Ni2BC (C2/m) (2/2 superlattice) was studied in DFT-r2SCAN, where its mean B–neighbor distance (2 nearest neighbors) equals 1.701 angstrom and its mean C–neighbor distance (2 nearest neighbors) equals 1.517 angstrom.